formula; space group; theory; calculated electronic band gap [eV]
NaCuBi2O2Se2; P-4m2; sX-LDA; 1.41